Formula  Space group  System  Functional  Remark  Result
SiPCl  P1  -1.6% uniaxial strain along [001]  r2SCAN+D3(BJ)  -  hole conductivity effective mass (directional harmonic mean) 0.406 m_e; elastic strain energy 2.429 meV atom⁻¹; σ_uniaxial (tensile > 0) -1.683 GPa
MgNiF4  Cmmm  -  GGA-PBE  doubtful  hole conductivity effective mass (directional harmonic mean) 8.359 m_e
TlGaSeTe  C2  -  rSCAN  -  hole conductivity effective mass (directional harmonic mean) 0.627 m_e
BiAlSe3  R3c  -  PBE+D3(BJ)  -  hole conductivity effective mass (directional harmonic mean) 0.437 m_e
ordered Na0.25Rb0.75H  Pmmm  -0.5% uniaxial strain along [010]  GGA-PBE  doubtful  hole conductivity effective mass (directional harmonic mean) 0.854 m_e
ordered ScGa0.5Al0.5O3  R3  +3% biaxial strain in the (0001) plane, other dimensions held  GGA-PBEsol  doubtful  hole conductivity effective mass (directional harmonic mean) 1.099 m_e
B4N3P  P-6m2  -  r2SCAN+D3(BJ)  doubtful: the gap is so narrow that the bands may be inverted  hole conductivity effective mass (directional harmonic mean) 0.046 m_e
defect chalcopyrite CdGa2Se4  I-4  +3% biaxial strain in the (001) plane  mBJ  -  hole conductivity effective mass (directional harmonic mean) 0.795 m_e
ordered InP0.8As0.2  I-4m2  -0.75% biaxial strain in the (001) plane  r2SCAN meta-GGA  -  hole conductivity effective mass (directional harmonic mean) 0.145 m_e; elastic strain energy 0.926 meV atom⁻¹; half-trace of the in-plane stress tensor (compression negative) -0.701 GPa
Na2TiMoO6  R3  -1.5% biaxial strain in the (0001) plane  GGA-PBEsol  doubtful  hole conductivity effective mass (directional harmonic mean) 2.410 m_e
MgLa2O4  I4/mmm  -  GGA-PBE  -  hole conductivity effective mass (directional harmonic mean) 1.977 m_e
ordered SnS1.25Se0.75  Cm  -  PBE+D3(BJ)  doubtful  hole conductivity effective mass (directional harmonic mean) 0.688 m_e
ordered SnS0.5Se0.5  -  two-dimensional crystal  GGA-PBE  -  hole conductivity effective mass (directional harmonic mean) 0.327 m_e
Li4Cl3Br  Cmmm  -  r2SCAN meta-GGA  -  hole conductivity effective mass (directional harmonic mean) 0.928 m_e
cubic perovskite CsCaBr3  -  -  GGA-PBEsol  doubtful  hole conductivity effective mass (directional harmonic mean) 1.281 m_e
ordered PbZr0.5Ti0.5O3  P4/mmm  -  GGA-PBE  -  hole conductivity effective mass (directional harmonic mean) 0.465 m_e